PBEsol run on Zr2Pr2O5S2 [I4/mmm, No. 139], at 5 gigapascals finished: lattice constant a = 3.912 Å, lattice constant c = 23.61 Å, density = 5.593 g/cm³, mean distance to the nearest neighbour = 2.240 Å, shortest distance from S to its first shell of neighbours = 2.815 Å, longest distance from S to its first shell of neighbours = 3.433 Å
r²SCAN run on Sn2NiCoIn2 [R3m, No. 160], (11-20)-plane biaxial strain: +0.8% finished: lattice constant a = 4.368 Å, lattice constant c = 21.51 Å, density = 8.258 g/cm³, mean distance to the nearest neighbour = 2.660 Å, shortest distance from Ni to its first shell of neighbours = 2.671 Å, longest distance from Ni to its first shell of neighbours = 2.713 Å
PBEsol run on FeCoSi [P3m1], -1% biaxial strain in the (11-20) plane finished: lattice constant a = 3.879 Å, lattice constant c = 4.765 Å, density = 7.574 g/cm³, mean distance to the nearest neighbour = 2.343 Å, shortest distance from Co to its first shell of neighbours = 2.322 Å, longest distance from Co to its first shell of neighbours = 2.844 Å
r²SCAN run on Sn2CuZnO6 [R3, No. 146] finished: lattice constant a = 5.303 Å, lattice constant c = 14.03 Å, density = 6.741 g/cm³, mean distance to the nearest neighbour = 2.039 Å
HSE06 run on AgLaSeSO8 [P3m1, No. 156], (0001)-plane biaxial strain: -2.4% finished: lattice constant a = 5.246 Å, lattice constant c = 7.857 Å, density = 4.308 g/cm³, mean distance to the nearest neighbour = 1.707 Å, shortest distance from S to its first shell of neighbours = 1.463 Å, longest distance from S to its first shell of neighbours = 1.483 Å
r²SCAN run on Al3In2P2Sb3 [R3m, No. 160] finished: lattice constant a = 4.280 Å, lattice constant c = 52.65 Å, density = 4.400 g/cm³, mean distance to the nearest neighbour = 2.571 Å
r²SCAN run on W5Ti2 [Fmmm, No. 69], (001)-plane biaxial strain: -2.25% finished: lattice constant a = 3.099 Å, lattice constant b = 4.408 Å, lattice constant c = 31.99 Å, density = 15.43 g/cm³, mean distance to the nearest neighbour = 2.694 Å, shortest distance from Ti to its first shell of neighbours = 2.694 Å
PBEsol run on AlInPAs [Pmm2, No. 25] finished: lattice constant a = 4.068 Å, lattice constant b = 4.094 Å, lattice constant c = 5.771 Å, density = 4.280 g/cm³, mean distance to the nearest neighbour = 2.451 Å, shortest distance from In to its first shell of neighbours = 2.544 Å
HSE06+D3 run on beta-oxygen [R-3m, No. 166], (0001)-plane biaxial strain: +1% (remark: doubtful: two programs disagree under rVV10) finished: lattice constant a = 3.458 Å, lattice constant c = 11.21 Å, mean distance to the nearest neighbour = 1.210 Å, shortest distance from O to its first shell of neighbours = 1.210 Å, longest distance from O to its first shell of neighbours = 1.210 Å, strain normal to the (0001) plane = -0.395 %; vs measured: unstrained O (β, rhombohedral, R-3m): a = 3.307, c = 11.256 Å (28 K, hexagonal axes)
r²SCAN run on Zn2Ru4VNb [P4/mmm, No. 123] finished: lattice constant a = 3.074 Å, lattice constant c = 11.84 Å, density = 10.08 g/cm³, mean distance to the nearest neighbour = 2.622 Å, shortest distance from Nb to its first shell of neighbours = 2.665 Å, longest distance from Nb to its first shell of neighbours = 2.665 Å
r²SCAN run on ordered Ti0.5Hf0.5N [R-3m, No. 166], at 8 gigapascals finished: lattice constant a = 3.088 Å, lattice constant c = 14.97 Å, density = 10.25 g/cm³, mean distance to the nearest neighbour = 2.166 Å, shortest distance from Hf to its first shell of neighbours = 2.197 Å, longest distance from Hf to its first shell of neighbours = 2.197 Å
r²SCAN run on AlGa4In3As8 [Pm, No. 6] finished: lattice constant a = 6.789 Å, lattice constant b = 4.112 Å, lattice constant c = 14.25 Å, density = 5.217 g/cm³, mean distance to the nearest neighbour = 2.487 Å, β of the conventional cell = 90.02 °